Computed values

## TlLuF4 [Pmc21]
optB86b-vdW results
magnetic moment: 0.00 Bohr magnetons per atom

## OsO2 [Pmn21]
r2SCAN results
magnetic moment: 0.00 Bohr magnetons per atom

## potassium digermanate (K2Ge2O5) [R3]
r2SCAN results
V/N: 18.1 Å^3/atom

## KInTe2 [I4/mcm]
r2SCAN+rVV10 results
ρ: 5.01 g cm⁻³
energy above the lowest-energy combination of other phases: -98 meV/atom
cohesive energy Ec: 3.03 eV/atom

## Rb2PtSe2 [Cmc21]
r2SCAN+rVV10 results
computed minimum direct band gap: 1.71 eV

## TaPtSi [Pnma]
r2SCAN results
magnetic moment: 0.00 Bohr magnetons per atom

## YCo2NiZn2 [P6/mmm]
r2SCAN results
magnetic moment: 0.00 Bohr magnetons per atom

## Ba2MgPoO6 [Fm-3m]
HSE06 results
computed energy band gap: 2.02 eV